{"compound": "RbF", "system": "sheet, on the lattice of CsF", "method": "WC", "E_vac − E_CBM [eV]": 0.83}
{"compound": "molybdenum diselenide", "system": "2D slab", "method": "DFT (LDA)", "E_vac − E_CBM [eV]": 4.02}
{"compound": "WSTe", "system": "2D slab", "method": "DFT-PBE", "remark": "doubtful", "E_vac − E_CBM [eV]": 3.06}
{"compound": "SnSSe", "system": "2D slab, +0.75% uniaxial strain in its plane, at right angles to a shortest lattice vector", "method": "PBEsol+D3(BJ)", "remark": "doubtful", "E_vac − E_CBM [eV]": 5.55}
{"compound": "molybdenum trisulphide", "system": "2D slab", "method": "DFT-PBE", "E_vac − E_CBM [eV]": 5.09}
{"compound": "germanium monoselenide", "system": "2D slab", "method": "PBE+SOC", "E_vac − E_CBM [eV]": 3.39}
{"compound": "Pb2SSe", "system": "2D slab", "method": "HSE03", "remark": "doubtful", "E_vac − E_CBM [eV]": 2.90}
{"compound": "W3MoS2Se6", "system": "2D slab, -1% biaxial strain in its plane", "method": "HSE06@PBE", "remark": "doubtful", "E_vac − E_CBM [eV]": 3.46}